Computed values

Q: What does optB86b-vdW give for a free-standing 2D crystal of Pt3TeS4Se (remark: doubtful)?
A: The valence band maximum below the vacuum level is 5.60 eV.